Q: What does optB88-vdW give for body-centered cubic tantalum (+1.5% biaxial strain in the (110) plane)?
A: The theoretical bandgap is 0.0 eV.
Experiment gives unstrained Ta (Im-3m) a band gap of 0 eV (a metal, no gap).

Task: estimate the rev-vdW-DF2 result for monoclinic ordered WSe0.75Te1.25 [Pm].
Answer: V/N 24 Å^3/atom

Task: estimate the GW (G0W0 from PBE) result for hexagonal Y2O3 (yttrium oxide) [P6/mmm].
Answer: theoretical lowest direct bandgap 3.758 eV
When Y2O3 (cubic, Ia-3) is measured, the band gap is 5.6 eV.

Task: estimate the r2SCAN meta-GGA result for hexagonal InGaO3 [P63/mmc] (at 3 GPa).
Answer: hole effective mass (harmonic mean over directions) 1.592 m₀

Q: What does AM05 give for rhombohedral TaMnMoP3 [R3] (on the lattice of TaWMoP3)?
A: The theoretical bandgap is 0.0 eV.

Q: What does r2SCAN+D4 give for rhombohedral RbAsF6 (rubidium hexafluoroarsenate) [R-3]?
A: The V/N is 15 Å^3/atom.

Q: What does PET-OMAD-S+D3(BJ) (machine-learned potential) give for Ga5P3As2 [Imm2] (on the lattice of In5P3As2)?
A: The Hill shear modulus is 34.14 GPa, the VRH Young's modulus is 68.81 GPa, the Poisson's ratio (Voigt–Reuss–Hill average) is 0.008, the polycrystalline longitudinal elastic wave velocity v_l is 4.245 km s⁻¹, the polycrystalline transverse sound velocity is 2.990 km s⁻¹ and the Θ_D (elastic) is 327.2 K.

Task: estimate the DFT (PBEsol) result for Mg2Zn2S3Se [P3m1].
Answer: V/N 22 Å^3/atom